Relaxed structures from a DFT study of an Al vacancy near the interface of Al2O3 on Al0.25Ga0.75N(0001)

They can include metastable forms and reference structures, such as a clean host or a free molecule. Learned potentials proposed many of the starting structures, and made any amorphous part.

A periodic cell (Al70Ga56H4N75O79, net moment 1 μB), relaxed in HSE06:
284
Lattice="11.4785 0 0 -0.4415 11.47 0 -0.3357 -0.4538 23.5157" pbc="T T T"
N 3.49 0.888 0.013
N 5.574 3.181 0.037
N 8.721 2.402 0.15
N 2.529 4 0.115
N 10.946 4.799 0.107
N 7.838 5.499 0.067
N 0.799 10.094 0.06
N 0.355 1.686 0.198
N 4.711 6.294 0.2
N 6.919 8.596 0.186
N 6.532 0.164 0.31
N 1.736 7.088 0.271
N 10.039 7.849 0.318
N 3.949 9.331 0.251
N 9.114 10.923 0.322
Al 5.173 1.461 0.717
Ga 2.183 2.181 0.713
Ga 10.473 3.012 0.739
Ga 7.343 3.723 0.677
Ga 2.566 10.623 0.747
Ga 4.32 4.468 0.756
Ga 1.22 5.261 0.784
Ga 9.567 6.007 0.796
Ga 6.535 6.767 0.777
Al 3.487 7.577 0.84
Ga 0.353 8.353 0.842
Ga 10.954 11.342 0.798
Al 8.278 0.719 0.866
Ga 8.665 9.094 0.89
Al 5.664 9.838 0.858
N 8.232 0.683 2.744
N 5.171 1.397 2.662
N 2.151 2.172 2.695
N 10.51 2.976 2.699
N 7.387 3.734 2.677
N 4.315 4.496 2.716
N 1.236 5.312 2.737
N 6.518 6.802 2.733
N 3.395 7.563 2.729
N 5.656 9.893 2.745
N 2.55 10.667 2.707
N 10.944 11.374 2.746
N 9.602 6.023 2.751
N 0.388 8.308 2.784
N 8.719 9.092 2.807
Al 6.497 0.184 3.33
Al 3.446 0.927 3.313
Ga 0.361 1.702 3.328
Ga 8.718 2.478 3.324
Ga 5.631 3.197 3.311
Ga 2.547 3.99 3.317
Ga 10.947 4.765 3.349
Ga 4.749 6.287 3.345
Ga 3.865 9.367 3.341
Ga 7.826 5.506 3.35
Al 1.679 7.049 3.365
Ga 10.064 7.812 3.376
Ga 6.949 8.581 3.4
Ga 0.811 10.113 3.377
Ga 9.151 10.891 3.372
N 6.52 0.178 5.234
N 3.412 0.885 5.226
N 0.312 1.73 5.315
N 8.764 2.476 5.278
N 5.636 3.215 5.273
N 2.543 3.993 5.265
N 10.927 4.728 5.304
N 7.81 5.545 5.308
N 4.794 6.317 5.305
N 1.663 7.038 5.267
N 10.034 7.847 5.33
N 3.839 9.385 5.294
N 0.83 10.126 5.321
N 9.162 10.844 5.323
N 6.987 8.564 5.352
Ga 11.386 -0.08 5.898
Ga 8.283 0.685 5.914
Ga 5.175 1.428 5.891
Ga 2.113 2.197 5.863
Al 10.486 2.98 5.856
Ga 7.407 3.734 5.911
Ga 4.316 4.512 5.882
Ga 1.219 5.256 5.936
Ga 9.602 6.034 5.916
Al 6.529 6.807 5.906
Ga 3.427 7.581 5.911
Ga 0.348 8.33 5.933
Al 8.731 9.092 5.928
Ga 5.631 9.868 5.908
Al 2.551 10.629 5.913
N 10.274 3.124 7.732
N 5.173 1.441 7.845
N 2.365 2.303 7.787
N 4.277 4.513 7.827
N 6.533 6.808 7.795
N 8.74 9.099 7.827
N 2.569 10.596 7.821
N 10.914 11.142 7.817
N 8.28 0.707 7.878
N 7.416 3.706 7.867
N 1.246 5.223 7.918
N 9.61 6.031 7.86
N 3.43 7.617 7.867
N 0.352 8.299 7.885
N 5.583 9.872 7.857
Ga 5.612 3.237 8.446
Ga 4.766 6.308 8.422
Ga 6.955 8.614 8.444
Ga 6.5 0.182 8.508
Ga 3.431 0.875 8.539
Al 8.687 2.437 8.496
Al 2.589 4.033 8.511
Ga 10.913 4.766 8.54
Ga 7.838 5.525 8.472
Ga 1.681 7.046 8.518
Ga 10.053 7.806 8.513
Al 3.862 9.367 8.471
Ga 9.148 10.886 8.543
Ga 0.849 10.056 8.579
N 4.763 6.271 10.341
N 8.766 2.462 10.36
N 5.6 3.269 10.382
N 2.642 3.972 10.402
N 7.807 5.536 10.42
N 6.931 8.693 10.377
N 3.849 9.405 10.367
N 6.457 0.2 10.463
N 3.374 0.882 10.484
N 10.868 4.69 10.487
N 1.686 7.014 10.49
N 10.058 7.756 10.458
N 0.85 10.032 10.52
N 9.204 10.877 10.465
N 0.286 1.651 10.74
Ga 7.404 3.717 10.932
Ga 1.223 5.183 10.921
Ga 5.125 1.511 11.039
Al 4.375 4.553 11.002
Ga 6.498 6.864 10.969
Ga 3.488 7.59 10.98
Ga 8.744 9.103 11.012
Al 5.587 9.904 10.998
Ga 8.278 0.679 11.082
Ga 2.04 2.197 11.061
Al 10.47 2.897 11.067
Al 2.55 10.595 11.124
Ga -0.055 -0.154 11.213
Ga 9.534 6.006 11.187
Ga 0.335 8.252 11.163
H 8.274 0.693 12.619
O 1.129 4.972 12.748
O 6.589 7.354 12.731
O 5.313 9.909 12.736
O 7.344 3.391 12.766
O 4.73 4.758 12.765
O 3.865 7.473 12.782
O 9.059 8.956 12.83
O 4.775 2.011 12.859
O 10.382 3.022 12.908
O 2.586 10.783 12.913
O 1.935 2.438 13.029
O 8.993 6.12 13.018
O -0.239 10.677 13.013
O 0.232 7.86 13.055
Al 5.708 3.387 13.642
Al 8.144 7.652 13.568
Al 0.54 3.493 13.654
Al 5.309 8.298 13.703
Al 8.761 2.88 13.783
Al 3.988 6.037 13.812
Al 0.832 6.363 13.801
Al 4.153 10.747 13.856
Al 3.367 2.142 13.998
Al 10.569 9.184 13.954
Al 1.138 11.13 14.191
O 8.71 1.292 14.629
O -0.378 5.437 14.659
O 2.406 6.159 14.669
O 5.573 0.394 14.827
Al 9.327 5.729 14.809
O 6.958 8.569 14.763
O 4.186 3.512 14.863
O 5.102 6.784 14.92
O 4.234 9.306 14.877
O 3.143 0.654 14.995
O 9.565 7.625 15.005
O 0.46 0.802 15.066
O 6.725 2.915 15.093
O 9.039 3.979 15.089
O 0.759 9.638 15.145
O 9.485 10.2 15.123
Al 10.183 0.45 15.259
Al 7.069 1.087 15.442
O 0.809 3.362 15.403
O 7.518 5.861 15.546
Al 8.015 9.544 15.84
Al 6.505 7.246 16.015
Al 7.515 4.148 16.204
Al -0.136 4.747 16.34
Al 4.539 0.742 16.363
Al 2.35 6.328 16.443
O 7.289 11.015 16.413
Al 0.55 1.937 16.561
Al 4.371 3.848 16.604
Al 4.021 9.019 16.564
O 10.321 1.281 16.785
O 2.511 8.083 16.75
Al 0.99 9.102 16.789
O 9.734 5.71 16.858
O 0.755 6.098 16.948
Al 9.627 7.485 16.93
O 6.167 1.336 17.043
O 7.975 8.189 16.998
O 3.826 2.252 17.14
O 5.943 4.412 17.247
O 5.304 7.941 17.231
O 3.287 5.102 17.302
O 10.808 8.77 17.317
O 3.963 10.652 17.308
O -0.212 3.411 17.565
O 8.497 3.703 17.69
Al 7.176 0.284 17.934
O 1.513 1.332 18.006
Al 9.62 2.385 17.958
O 1.573 9.805 18.369
Al 9.08 5.247 18.577
O 8.496 1.104 18.654
Al 3.258 2.23 18.812
O 9.725 7.133 18.897
Al 5.066 7.583 18.952
Al 10.279 9.201 18.993
Al 1.522 -0.086 19.103
Al 5.889 4.547 19.064
O 5.908 10.707 19.091
O 2.104 3.59 19.226
Al 2.929 5.217 19.248
O 8.686 10.022 19.23
Al 4.089 10.57 19.216
O -0.63 10.918 19.19
Al 0.277 3.362 19.341
O 4.65 5.922 19.317
O 3.746 8.734 19.276
O 1.697 6.565 19.383
O 3.398 0.523 19.475
O 10.559 2.059 19.491
O 4.781 3.196 19.534
O 10.64 4.843 19.519
Al 1.951 8.368 19.534
Al 9.85 0.389 19.568
O 7.526 5.126 19.586
Al -0.173 6.576 19.695
Al 7.109 9.603 19.726
O 6.492 8.014 19.813
O 0.13 8.432 19.965
O 1.583 -0.344 21.021
O 6.707 2.002 21.223
O 0.542 3.524 21.223
O 3.044 5.034 21.178
O 3.987 10.534 21.193
O 9.285 0.528 21.293
O 3.402 2.199 21.429
Al 5.217 2.854 21.413
O 5.788 4.676 21.423
O 2.051 8.594 21.353
Al 3.182 0.374 21.542
O 8.926 3.767 21.477
Al 7.583 5.045 21.516
O 10.819 6.292 21.462
O 7.228 9.674 21.498
O 8.013 6.842 21.61
O 4.821 7.558 21.601
O 10.019 9.197 21.618
Al 0.475 9.519 21.624
Al 2.237 3.552 21.744
Al 10.586 4.469 21.697
Al 8.324 2.039 21.767
Al 4.465 5.812 21.846
Al 6.621 7.991 21.755
Al 3.673 8.925 21.899
Al 9.625 7.46 22.005
Al 8.742 10.393 22.017
H 0.013 1.21 22.694
H 6.221 -0.314 22.802
H 1.372 6.663 22.768

A periodic cell (Al70Ga56H4N75O79, charge -1, net moment 2 μB), relaxed in HSE06:
284
Lattice="11.4785 0 0 -0.4415 11.47 0 -0.3357 -0.4538 23.5157" pbc="T T T"
N 3.49 0.887 0.01
N 5.575 3.182 0.031
N 8.72 2.401 0.144
N 2.529 4.001 0.113
N 10.948 4.8 0.103
N 7.84 5.499 0.063
N 0.799 10.094 0.057
N 0.355 1.686 0.19
N 4.711 6.294 0.199
N 6.92 8.596 0.184
N 6.532 0.164 0.308
N 1.737 7.088 0.27
N 10.04 7.849 0.314
N 3.951 9.332 0.251
N 9.114 10.923 0.317
Al 5.173 1.461 0.721
Ga 2.181 2.182 0.717
Ga 10.474 3.012 0.74
Ga 7.345 3.722 0.683
Ga 4.32 4.468 0.76
Ga 1.22 5.261 0.79
Ga 9.569 6.006 0.801
Ga 6.537 6.767 0.782
Al 3.487 7.577 0.844
Ga 0.353 8.354 0.846
Ga 2.566 10.624 0.751
Ga 10.954 11.343 0.799
Al 8.279 0.72 0.869
Ga 8.667 9.094 0.892
Al 5.665 9.839 0.862
N 8.232 0.683 2.74
N 5.17 1.398 2.66
N 2.15 2.173 2.689
N 10.509 2.977 2.687
N 7.389 3.733 2.674
N 4.316 4.496 2.714
N 1.236 5.312 2.736
N 9.603 6.021 2.75
N 6.519 6.802 2.734
N 3.395 7.563 2.729
N 5.656 9.893 2.745
N 2.55 10.668 2.705
N 10.943 11.374 2.74
N 0.388 8.308 2.783
N 8.72 9.091 2.805
Al 6.499 0.186 3.335
Al 3.443 0.93 3.318
Ga 0.355 1.707 3.338
Ga 8.725 2.478 3.338
Ga 5.635 3.198 3.32
Ga 2.546 3.99 3.324
Ga 3.865 9.368 3.347
Ga 10.945 4.757 3.366
Ga 7.829 5.504 3.361
Ga 4.75 6.286 3.353
Al 1.677 7.048 3.372
Ga 10.063 7.809 3.385
Ga 6.951 8.581 3.406
Ga 0.808 10.116 3.383
Ga 9.151 10.893 3.377
N 6.517 0.179 5.233
N 3.409 0.888 5.226
N 0.307 1.734 5.296
N 8.766 2.474 5.274
N 5.638 3.217 5.274
N 2.542 3.994 5.265
N 10.929 4.726 5.303
N 7.81 5.544 5.31
N 4.793 6.318 5.307
N 1.663 7.041 5.268
N 10.032 7.847 5.332
N 3.837 9.387 5.296
N 0.828 10.129 5.321
N 9.161 10.845 5.321
N 6.987 8.564 5.354
Ga 11.384 -0.062 5.903
Ga 8.286 0.694 5.92
Ga 5.172 1.431 5.896
Ga 2.094 2.199 5.872
Ga 7.419 3.728 5.929
Ga 4.313 4.509 5.89
Ga 1.212 5.254 5.946
Ga 9.609 6.025 5.935
Al 6.531 6.806 5.912
Ga 3.424 7.581 5.918
Ga 0.345 8.334 5.938
Al 8.734 9.095 5.935
Ga 5.631 9.872 5.913
Al 2.548 10.633 5.916
Al 10.481 2.983 5.962
N 5.168 1.442 7.847
N 2.358 2.301 7.789
N 10.351 3.042 7.763
N 4.268 4.515 7.832
N 6.529 6.812 7.799
N 8.739 9.11 7.831
N 2.569 10.597 7.822
N 10.916 11.145 7.814
N 8.275 0.716 7.877
N 7.397 3.705 7.876
N 1.243 5.231 7.918
N 9.612 6.047 7.868
N 3.427 7.62 7.872
N 0.352 8.306 7.888
N 5.581 9.877 7.86
Ga 5.613 3.24 8.446
Ga 4.762 6.307 8.42
Ga 6.956 8.617 8.442
Ga 6.508 0.195 8.503
Ga 3.426 0.88 8.536
Al 8.775 2.471 8.455
Al 2.572 4.031 8.505
Ga 10.883 4.672 8.495
Ga 7.847 5.518 8.462
Ga 1.67 7.038 8.516
Ga 10.05 7.804 8.511
Al 3.861 9.369 8.471
Ga 9.149 10.908 8.535
Ga 0.845 10.062 8.579
N 4.759 6.272 10.342
N 8.765 2.464 10.353
N 5.595 3.27 10.387
N 2.636 3.972 10.402
N 7.803 5.538 10.418
N 6.929 8.694 10.377
N 3.848 9.405 10.369
N 6.457 0.199 10.461
N 3.379 0.881 10.485
N 10.859 4.69 10.48
N 1.681 7.011 10.494
N 10.055 7.762 10.461
N 0.851 10.033 10.523
N 9.206 10.882 10.463
N 0.297 1.645 10.803
Ga 7.409 3.711 10.916
Ga 1.202 5.177 10.908
Ga 5.13 1.51 11.031
Al 10.473 2.894 11.043
Al 4.368 4.552 10.997
Ga 6.497 6.862 10.959
Ga 3.481 7.587 10.975
Ga 8.744 9.111 11.001
Al 5.587 9.907 10.993
Ga 8.282 0.693 11.068
Ga 2.044 2.194 11.056
Al 2.548 10.597 11.121
Ga -0.055 -0.151 11.217
Ga 9.537 6 11.167
Ga 0.332 8.252 11.156
H 8.262 0.694 12.609
O 1.114 4.961 12.749
O 6.576 7.352 12.727
O 5.308 9.907 12.735
O 7.348 3.403 12.765
O 4.722 4.755 12.766
O 3.853 7.472 12.784
O 9.048 8.965 12.828
O 4.793 2.004 12.864
O 10.382 3.025 12.906
O 2.585 10.786 12.915
O 1.961 2.434 13.039
O 8.988 6.131 13.015
O -0.24 10.667 13.021
O 0.227 7.863 13.057
Al 5.717 3.392 13.633
Al 0.553 3.457 13.628
Al 8.132 7.658 13.552
Al 5.299 8.296 13.695
Al 8.77 2.889 13.773
Al 3.98 6.034 13.81
Al 0.827 6.359 13.79
Al 10.56 9.182 13.943
Al 4.154 10.747 13.854
Al 3.389 2.136 13.999
Al 1.139 11.126 14.186
O 8.715 1.301 14.629
O -0.387 5.49 14.685
O 2.398 6.154 14.672
O 5.581 0.386 14.83
Al 9.319 5.742 14.796
O 6.95 8.569 14.76
O 4.195 3.51 14.867
O 5.094 6.782 14.92
O 4.226 9.305 14.875
O 3.154 0.652 15.001
O 9.544 7.639 15.009
O 0.465 0.808 15.057
O 6.727 2.918 15.095
O 9.042 3.989 15.087
O 9.488 10.203 15.121
Al 10.187 0.453 15.247
O 0.771 9.646 15.155
Al 7.073 1.091 15.437
O 0.782 3.368 15.389
O 7.513 5.863 15.55
Al 8.017 9.54 15.83
Al 6.499 7.248 16.008
Al 7.52 4.149 16.201
Al -0.15 4.749 16.334
Al 4.543 0.738 16.362
Al 2.342 6.316 16.445
O 7.292 11.013 16.406
Al 0.548 1.94 16.552
Al 4.38 3.845 16.604
Al 4.014 9.014 16.561
O 10.324 1.276 16.78
O 2.505 8.073 16.756
Al 0.991 9.105 16.793
O 9.724 5.718 16.873
Al 9.616 7.49 16.928
O 6.17 1.333 17.042
O 0.761 6.068 16.986
O 7.966 8.196 17.002
O 3.831 2.25 17.143
O 5.299 7.939 17.229
O 5.949 4.41 17.253
O 3.296 5.099 17.301
O 10.81 8.764 17.318
O 3.964 10.647 17.307
O -0.217 3.408 17.561
O 8.499 3.699 17.689
Al 7.181 0.279 17.927
O 1.511 1.332 17.999
Al 9.624 2.38 17.953
O 1.577 9.806 18.37
O 8.499 1.101 18.649
Al 9.079 5.245 18.578
Al 3.261 2.231 18.813
O 9.725 7.146 18.908
Al 5.066 7.583 18.95
Al 10.276 9.19 18.998
Al 1.521 -0.085 19.1
Al 5.891 4.547 19.069
O 5.91 10.705 19.088
O 2.104 3.589 19.219
Al 2.932 5.215 19.246
O 8.686 10.021 19.227
Al 4.09 10.57 19.213
O -0.629 10.912 19.188
Al 0.276 3.363 19.335
O 4.652 5.922 19.317
O 3.748 8.734 19.276
O 1.705 6.566 19.394
O 3.399 0.523 19.47
O 10.562 2.056 19.487
O 4.78 3.198 19.536
O 10.641 4.845 19.514
Al 1.955 8.368 19.536
Al 9.851 0.385 19.564
O 7.528 5.125 19.587
Al -0.169 6.575 19.69
Al 7.11 9.6 19.722
O 6.493 8.011 19.81
O 0.137 8.431 19.966
O 1.584 -0.343 21.018
O 6.708 2.006 21.216
O 0.544 3.526 21.218
O 3.049 5.029 21.177
O 3.989 10.535 21.191
O 9.283 0.527 21.288
O 3.4 2.198 21.425
Al 5.218 2.855 21.421
O 5.79 4.679 21.42
O 2.055 8.598 21.354
Al 3.182 0.374 21.545
O 8.929 3.767 21.473
Al 7.586 5.045 21.523
O 10.822 6.292 21.458
O 7.228 9.672 21.494
O 8.014 6.843 21.608
O 4.822 7.558 21.599
O 10.018 9.197 21.61
Al 0.477 9.519 21.624
Al 2.237 3.551 21.746
Al 10.588 4.47 21.7
Al 8.325 2.039 21.766
Al 4.466 5.812 21.848
Al 6.622 7.991 21.758
Al 3.676 8.927 21.903
Al 9.627 7.459 22.003
Al 8.741 10.392 22.015
H 0.015 1.209 22.687
H 6.219 -0.315 22.8
H 1.372 6.664 22.767

A periodic cell (Al70Ga56H4N75O79, charge -2, net moment 1 μB), relaxed in HSE06:
284
Lattice="11.4785 0 0 -0.4415 11.47 0 -0.3357 -0.4538 23.5157" pbc="T T T"
N 3.492 0.887 0.006
N 5.574 3.182 0.025
N 8.721 2.401 0.142
N 2.529 4.001 0.11
N 10.95 4.8 0.102
N 7.841 5.498 0.06
N 0.8 10.094 0.053
N 0.356 1.686 0.185
N 4.712 6.294 0.198
N 6.921 8.596 0.182
N 3.953 9.332 0.25
N 6.533 0.165 0.305
N 1.739 7.088 0.268
N 10.042 7.849 0.31
N 9.115 10.923 0.314
Al 5.173 1.461 0.726
Ga 2.181 2.181 0.723
Ga 10.476 3.01 0.745
Ga 7.346 3.722 0.688
Ga 4.319 4.467 0.766
Ga 1.222 5.261 0.796
Ga 9.571 6.006 0.805
Ga 6.538 6.767 0.786
Al 3.488 7.576 0.848
Ga 0.356 8.354 0.849
Ga 2.568 10.626 0.756
Ga 10.956 11.346 0.804
Al 8.28 0.719 0.871
Ga 8.669 9.094 0.896
Al 5.667 9.839 0.865
N 8.233 0.682 2.737
N 5.17 1.399 2.657
N 2.152 2.173 2.682
N 10.511 2.977 2.685
N 7.388 3.733 2.671
N 4.315 4.495 2.712
N 1.238 5.312 2.734
N 9.604 6.022 2.748
N 6.52 6.802 2.733
N 3.397 7.563 2.728
N 5.658 9.893 2.744
N 2.551 10.669 2.703
N 10.946 11.376 2.738
N 0.39 8.309 2.782
N 8.722 9.091 2.805
Al 6.499 0.188 3.341
Al 3.441 0.934 3.335
Ga 8.726 2.478 3.343
Ga 5.633 3.198 3.33
Ga 2.546 3.983 3.342
Ga 0.363 1.711 3.358
Ga 10.948 4.756 3.373
Ga 7.83 5.503 3.367
Ga 4.749 6.284 3.361
Al 1.679 7.047 3.378
Ga 10.066 7.809 3.392
Ga 6.953 8.581 3.412
Ga 3.865 9.369 3.354
Ga 0.81 10.118 3.39
Ga 9.155 10.895 3.385
N 6.521 0.179 5.232
N 3.411 0.886 5.225
N 0.309 1.74 5.296
N 8.762 2.474 5.27
N 5.636 3.218 5.275
N 2.54 3.995 5.264
N 10.93 4.728 5.301
N 7.812 5.544 5.311
N 4.795 6.319 5.308
N 1.664 7.044 5.269
N 10.035 7.848 5.334
N 3.841 9.385 5.296
N 0.831 10.13 5.321
N 9.166 10.846 5.323
N 6.991 8.564 5.354
Ga -0.085 -0.046 5.91
Ga 8.287 0.695 5.925
Ga 5.164 1.43 5.911
Ga 7.416 3.726 5.937
Ga 4.303 4.503 5.907
Ga 9.612 6.021 5.942
Al 6.532 6.805 5.918
Ga 3.426 7.581 5.925
Ga 0.351 8.337 5.945
Al 8.738 9.098 5.94
Ga 5.633 9.875 5.918
Al 2.552 10.641 5.922
Ga 2.101 2.202 5.99
Al 10.483 2.979 5.969
Ga 1.217 5.248 5.953
N 2.27 2.276 7.838
N 10.309 3.063 7.755
N 4.273 4.537 7.839
N 6.535 6.817 7.802
N 8.744 9.114 7.834
N 2.58 10.599 7.82
N 10.92 11.134 7.813
N 8.284 0.715 7.879
N 5.2 1.429 7.851
N 7.382 3.711 7.88
N 1.247 5.227 7.918
N 9.614 6.053 7.872
N 3.431 7.626 7.876
N 0.359 8.307 7.892
N 5.59 9.873 7.862
Ga 5.593 3.236 8.436
Ga 4.762 6.305 8.42
Ga 6.961 8.617 8.441
Ga 6.513 0.196 8.502
Ga 3.383 0.949 8.487
Al 8.759 2.479 8.453
Al 2.562 3.943 8.464
Ga 10.893 4.664 8.486
Ga 7.849 5.516 8.459
Ga 1.676 7.025 8.512
Ga 10.057 7.806 8.508
Al 3.862 9.38 8.47
Ga 9.156 10.915 8.534
Ga 0.863 10.072 8.57
N 4.76 6.275 10.347
N 8.756 2.465 10.355
N 5.592 3.27 10.387
N 2.637 3.971 10.398
N 7.804 5.539 10.419
N 6.931 8.693 10.38
N 3.851 9.403 10.372
N 6.463 0.195 10.465
N 3.383 0.878 10.473
N 10.859 4.689 10.479
N 1.681 7.007 10.498
N 10.057 7.764 10.462
N 0.852 10.036 10.521
N 9.206 10.882 10.464
N 0.281 1.646 10.845
Ga 7.401 3.712 10.91
Ga 1.209 5.165 10.897
Ga 5.122 1.506 11.012
Ga 2.038 2.186 10.994
Al 10.465 2.896 11.04
Al 4.358 4.549 10.984
Ga 6.496 6.861 10.954
Ga 3.48 7.588 10.97
Ga 8.745 9.111 10.993
Al 5.588 9.907 10.989
Ga 8.281 0.694 11.067
Ga 0.337 8.253 11.147
Al 2.553 10.608 11.107
Ga -0.055 -0.151 11.214
Ga 9.54 5.998 11.156
H 8.269 0.699 12.61
O 1.094 4.949 12.75
O 6.568 7.348 12.728
O 5.309 9.902 12.735
O 7.35 3.415 12.768
O 4.715 4.751 12.764
O 3.846 7.471 12.786
O 9.04 8.97 12.827
O 4.809 1.994 12.865
O 10.373 3.032 12.911
O 2.586 10.786 12.912
O 1.971 2.418 13.034
O 8.985 6.138 13.015
O -0.242 10.662 13.024
O 0.223 7.865 13.057
Al 8.124 7.662 13.543
Al 0.565 3.419 13.602
Al 5.718 3.391 13.623
Al 5.289 8.292 13.688
Al 8.77 2.897 13.771
Al 3.975 6.03 13.804
Al 0.82 6.353 13.78
Al 4.154 10.746 13.847
Al 10.556 9.182 13.931
Al 3.399 2.128 13.983
Al 1.142 11.127 14.175
O 8.716 1.309 14.634
O -0.394 5.539 14.712
O 2.391 6.149 14.671
O 5.585 0.377 14.831
Al 9.313 5.753 14.79
O 6.942 8.568 14.76
O 4.197 3.503 14.866
O 5.086 6.778 14.92
O 4.22 9.303 14.872
O 3.161 0.652 15.001
O 9.522 7.651 15.015
O 0.467 0.812 15.05
O 6.728 2.918 15.096
O 9.044 3.999 15.089
O 9.49 10.205 15.119
Al 10.19 0.454 15.239
O 0.78 9.655 15.16
Al 7.074 1.092 15.432
O 0.757 3.373 15.374
O 7.508 5.864 15.557
Al 8.019 9.536 15.823
Al 6.49 7.249 16.003
Al 7.52 4.149 16.201
Al -0.159 4.75 16.328
Al 4.542 0.735 16.355
Al 2.335 6.306 16.443
O 7.295 11.01 16.402
Al 0.546 1.943 16.543
Al 4.384 3.84 16.599
Al 4.008 9.009 16.556
O 10.326 1.269 16.777
O 2.498 8.065 16.757
Al 0.991 9.108 16.792
O 9.718 5.724 16.887
Al 9.606 7.495 16.929
O 6.17 1.329 17.04
O 0.768 6.039 17.018
O 7.959 8.203 17.009
O 3.835 2.248 17.145
O 5.294 7.938 17.227
O 5.95 4.404 17.256
O 3.302 5.097 17.298
O 10.812 8.758 17.319
O 3.963 10.643 17.304
O -0.221 3.404 17.556
O 8.5 3.694 17.689
Al 7.183 0.273 17.92
Al 9.626 2.376 17.948
O 1.508 1.33 17.993
O 1.58 9.806 18.37
O 8.501 1.097 18.645
Al 9.078 5.242 18.579
Al 3.267 2.232 18.815
O 9.725 7.158 18.919
Al 5.066 7.582 18.948
Al 10.275 9.182 19.002
Al 1.521 -0.084 19.096
Al 5.891 4.545 19.071
O 5.911 10.703 19.084
O 2.105 3.589 19.213
Al 2.933 5.213 19.242
O 8.687 10.021 19.225
Al 4.089 10.569 19.208
O -0.629 10.908 19.187
Al 0.276 3.364 19.329
O 4.653 5.921 19.314
O 3.749 8.733 19.274
O 1.712 6.567 19.402
O 3.399 0.522 19.465
O 10.564 2.053 19.485
O 4.782 3.196 19.538
O 10.641 4.846 19.509
Al 1.958 8.369 19.538
Al 9.852 0.382 19.561
O 7.529 5.124 19.587
Al -0.165 6.574 19.686
Al 7.111 9.596 19.718
O 6.493 8.009 19.807
O 0.143 8.431 19.966
O 1.585 -0.342 21.014
O 6.712 2.009 21.211
O 0.546 3.528 21.212
O 3.052 5.025 21.173
O 3.989 10.535 21.186
O 9.282 0.526 21.284
O 3.398 2.197 21.419
Al 5.22 2.854 21.429
O 5.791 4.68 21.417
O 2.059 8.602 21.353
Al 3.181 0.373 21.548
O 8.932 3.767 21.471
Al 7.587 5.045 21.527
O 10.824 6.29 21.454
O 7.23 9.671 21.49
O 8.015 6.843 21.605
O 4.822 7.558 21.596
O 10.018 9.197 21.603
Al 0.48 9.52 21.626
Al 2.237 3.55 21.748
Al 10.591 4.469 21.704
Al 8.326 2.039 21.768
Al 6.623 7.99 21.759
Al 4.466 5.812 21.85
Al 3.679 8.928 21.906
Al 9.63 7.458 22.001
Al 8.742 10.392 22.015
H 0.016 1.209 22.682
H 6.219 -0.314 22.798
H 1.374 6.663 22.765
